Calculations on a surface Si atom (bonded to 3 Si, and to N of the adsorbate; 0.4 Å below the adsorbate-free surface's top heavy atom; one of 2 alike) beside intact adsorbed SiH(NMe2)3 on clean Si(100)-p(2×2) with buckled dimers (coverage 0.85 per nm²) with HSE06 ΔSCF on r2SCAN+rVV10 geometries (remark: its lab check passed, but had no case like this; at best metastable, as a reacted form is lower) yield an EB(Si 2p3/2) (adsorbate-free surface E_vac = 0, calibrated to one experimental line) of 105.20 eV and a Si 2p3/2 core-level shift with respect to the substrate line of 0.91 eV. Calculations on a surface Si atom (bonded to 3 O, and to F of the adsorbate; 2.3 Å below the adsorbate-free surface's top heavy atom) beside reacted XeF2 (split into CH3FXe (with CH3 from the slab, with no bond to the surface) and F (on Si)) on CH3-functionalized α-cristobalite SiO2(101) with 4.9 Si–CH3 sites/nm² (coverage 0.61 per nm²) with HSE06 ΔSCF on r2SCAN+rVV10 geometries (remark: its lab check passed, but had no case like this; other products may be lower) yield an EB(Si 2p3/2) (adsorbate-free surface E_vac = 0, calibrated to one experimental line) of 108.20 eV and a Si 2p3/2 core-level shift with respect to the substrate line of 0.74 eV.